First-principles data

r²SCAN+U run on CeTm₂O₄ (C2/m) (remark: 4f levels left out) finished: calculated minimum direct band gap = 1.06 eV
r²SCAN+rVV10 run on Cu3WSe5 (P3) finished: volumetric mass density = 7.03 g/cc, decomposition energy ΔE_d (compound minus competing phases) = 15 meV/atom, cohesion energy = 4.13 eV per atom, density of states at the Fermi energy = 0.41 per eV per atom
r²SCAN+U run on CuZnV₂O₆ (C2) finished: largest site-resolved magnetic moment = 0.80 Bohr magnetons, saturation magnetic polarisation J_s = 0.11 T, FM stabilisation energy against the most favourable competing order = -33.3 meV per magnetic atom
r2SCAN run on MgSc2O4 (Pbam) finished: calculated bandgap = 3.01 eV
r²SCAN+DMFT at 600 K, paramagnetic run on ThVO3 (Pnma), double counting: following, bands: r2scan, kelvin: 600 finished: DMFT band gap in the paramagnetic phase = 2.9 eV, maximum persistent local moment μ_loc (one Cartesian component, paramagnetic DMFT) = 2.85 Bohr magnetons, highest DMFT-calculated instantaneous local moment along the quantization axis = 2.94 Bohr magnetons
r2SCAN run on Mn₂As (dimanganese arsenide) (P4/nmm) finished: shear elastic modulus = 32 GPa, Young's modulus = 83 GPa
r2SCAN run on Li2Pt5Al (Pbam) finished: bulk modulus B_0 = 178 GPa
r2SCAN run on Ga2IrO6 (C2) finished: formation energy per atom = -1.38 eV per atom
r2SCAN run on BaGeO2 (P1) finished: formation energy per atom = -2.30 eV per atom
r2SCAN run on ZnAl₂Si₂ (C2/m) finished: V/N = 17.5 Å³ per atom
r2SCAN run on ZrTa₂Ge₃ (P-6m2) (remark: the magnetic order is undecided) finished: net magnetization = 0.19 Bohr magnetons per atom
r2SCAN run on ZnFe₂GeN₄ (R-3m) finished: calculated minimum direct band gap = 0.70 eV
r2SCAN run on Zr₃Co₃GaSi₂ (P-62m) finished: net magnetization = 0.00 Bohr magnetons per atom
the RPA on a second structure type (on r²SCAN's orbitals) run on CsInO₂ (I-42d), type: NaFeO2 finished: RPA total energy of the α-NaFeO₂-type polymorph relative to this structure = 30 meV/atom, unsigned energy difference vs. the polymorph isostructural with α-NaFeO₂ (RPA) = 30 meV/atom
r²SCAN+rVV10 run on InGa₃Se₆ (P-3m1) finished: calculated bandgap = 0.00 eV
PBEsol+DMFT at 600 K run on Mg₃MnO₄ (Pm-3m), double counting: following, bands: pbesol, kelvin: 600 finished: minimum of the magnetic-ion character at the VBM and at the CBM (DMFT, 0 if gapless or if the gap is set by a wide band) = 0.00 %